DFT results

Task: estimate the r²SCAN + a Boltzmann-Landauer line model result for a polycrystalline CsCl-type NiAl interconnect line with no liner (trench twice as deep as wide, 295 K, diffuse walls, grains as long as the conductor is wide) (remark: not checked against measurements; some of the line model's inputs missed their lab checks; the grain boundaries' resistance may not be converged; the grain boundaries' resistance may depend on the cell).
Answer: interconnect line resistance per unit length, trench width 8 nm 1740 Ω/μm, interconnect line resistance per unit length, trench width 10 nm 946 Ω/μm, interconnect line resistance per unit length, trench width 15 nm 321 Ω/μm, interconnect line resistance per unit length, trench width 20 nm 152 Ω/μm and interconnect line resistance per unit length, trench width 50 nm 16.1 Ω/μm